DFT results

| Compound | Case | Theory | Remark | Energy of the solute at its most stable segregation site minus that at an interstitial site in bulk IrAl [eV] |
|---|---|---|---|---|
| N_i at the Σ3 (111)[1-10] STGB in CsCl-type IrAl | one solute atom per 0.62 nm² | DFT-r2SCAN | not checked against measurements | -2.52 |